r2SCAN run on Ca4LaMg5 in P4/mmm finished: ħω_p = 3.75 eV, Fermi-surface rms average of v_F = 4.64 ×10⁵ m/s, bulk resistivity × electron mean free path = 17.4 ×10⁻¹⁶ Ω m², plasma frequency along the direction where it is lowest = 3.22 eV, maximum Drude plasma frequency = 3.99 eV, best-axis ρλ = 15.6 ×10⁻¹⁶ Ω m²
r2SCAN run on ScTiGa2 in P4/mmm finished: average Bader volume of Sc = 11.5 Å^3, average Bader volume of Ti = 13.4 Å^3, average Bader volume of Ga = 21.9 Å^3